{"compound": "rhombohedral RbTlSr2I6", "space_group": "R3", "method": "r2SCAN+rVV10", "band centre from the valence band top (filled shells, I 5p) [eV]": -1.10}